Calculated properties

- cubic Y2O3 in Ia-3, Ge on Y's site next to a vacancy of O, charge +3, on the Y site with 6 O at 2.25 to 2.33 Å, atom: Ge with 4 O at 1.79 to 1.84 Å, part of the defect: r²SCAN QTAIM atomic charge of Ge in the ground state 2.38 e
- bare (110)-oriented tantalum surface, C atom (in C3H9Si; bonded to 3 H and Si, and to Ta of the surface; one of 2 alike) of the adsorbed product of the step SiHMe3 → SiMe3* + H*, θ = 0.81 nm⁻²: RPBE ΔSCF on r²SCAN+rVV10 geometries (remark: its lab check passed, but had no case like this; the product may have lower forms) C 1s binding energy (referenced to the Fermi level, calibrated to one measured line) 283.94 eV
- m-ZrO2, yttrium atom occupying a zirconium lattice site next to a tantalum atom occupying a zirconium lattice site (Y(Zr)–Ta(Zr)), charge -1, spin 1/2, about C1 symmetry, nucleus: O with 3 Zr at 2.12 to 2.30 Å and 1 Ta at 2.19 Å, 2.19 Å from the atom with the most spin: DD-PBE0 on HSE06 geometries isotropic part of the ¹⁷O hyperfine tensor 0.48 MHz, A_dip(¹⁷O) (A∥ = A_iso + 2A_dip) -3.64 MHz, e²qQ/h for ¹⁷O -1.16 MHz, spin density integrated over the atom's Voronoi cell 0.038 electrons
- mixed NH2/NH3-terminated AlN(0001), 3:1 NH2:NH3 over the top Al atoms, recoil ejection of Al(NH3) from the surface, outward normal recoil of the entire Al(NH3) group, E = 23.66 eV (3 Al-N bonds to the substrate, Al depth 2.54 Å from the topmost atom), 1.00 nm² lateral cell, 0 K, 1 trajectory, ejected fragment = kicked atoms + ligands carried along − any that split off: r²SCAN molecular dynamics KE_⊥ of the departing fragment at 44.68 fs 9.52 eV, KE_⊥ of the departing fragment at 52.27 fs 9.11 eV, KE_⊥ of the departing fragment at 60.22 fs 8.52 eV, KE_⊥ of the departing fragment at 88.57 fs 1.38 eV, KE_⊥ of the departing fragment at 105.07 fs 1.06 eV